When a Ga_C center in 3C-silicon carbide (defect charge of -1) is calculated with PBEsol, the distance from Ga to Si (the 4 nearest Si) is 2.14 Å and the stretching force constant between Ga and Si (the 4 nearest Si) is 15.7 eV/Å².